Task: estimate the r2SCAN+U result for cubic Sr2TaWO6 [Fm-3m].
Answer: magnitude of ms(W) with SOC 1.29 μ_B

Q: What does r2SCAN+U give for Rb2Co3AcF12 [R-3]?
A: The magnitude of ms(Co) with SOC is 2.83 μ_B and the net spin magnetisation including spin-orbit coupling is 9.99 μB per formula unit.

Q: What does DFT-r2SCAN give for Fe3Ni3Pt2 [Pmmm]?
A: The magnitude of ms(Ni) with SOC is 0.85 μ_B, the magnitude of ms(Pt) with SOC is 0.37 μ_B and the net spin magnetisation including spin-orbit coupling is 12.24 μB per formula unit.

Q: What does DFT-r2SCAN give for HfVB2 [Amm2]?
A: The magnitude of ms(V) with SOC is 0.44 μ_B.

Q: What does r2SCAN+U give for rhombohedral Ta3Mo(PO4)6 [R3]?
A: The magnitude of ms(Mo) with SOC is 1.76 μ_B and the net spin magnetisation including spin-orbit coupling is 3.00 μB per formula unit.

Q: What does r2SCAN+rVV10 give for Rb5AmO4 [Pmmn]?
A: The magnitude of ms(Am) with SOC is 4.82 μ_B.

Q: What does DFT-r2SCAN give for NaPdTeO6 [P-31c]?
A: The magnitude of ms(Pd) with SOC is 0.22 μ_B and the net spin magnetisation including spin-orbit coupling is 0.99 μB per formula unit.

Task: estimate the r2SCAN+rVV10 result for CuNpO2(TeO3)2 [P-1].
Answer: magnitude of ms(Cu) with SOC 0.64 μ_B and magnitude of ms(Np) with SOC 0.91 μ_B

Q: What does DFT-r2SCAN give for Mn2SnS4 [Fd-3m]?
A: The magnitude of ms(Mn) with SOC is 4.28 μ_B.

Q: What does r2SCAN+U+rVV10 give for monoclinic CsFe2PuCl8 [C2]?
A: The magnitude of ms(Fe) with SOC is 3.45 μ_B, the magnitude of ms(Pu) with SOC is 4.53 μ_B and the net spin magnetisation including spin-orbit coupling is 3.14 μB per formula unit.

Q: What does DFT-r2SCAN give for rhombohedral Li3Pa3VSe8 [R-3m]?
A: The magnitude of ms(Pa) with SOC is 1.05 μ_B, the magnitude of ms(V) with SOC is 2.42 μ_B and the net spin magnetisation including spin-orbit coupling is 6.81 μB per formula unit.

Q: What does r2SCAN+rVV10 give for monoclinic K2SrNpTe4 [P2/m]?
A: The magnitude of ms(Np) with SOC is 3.12 μ_B.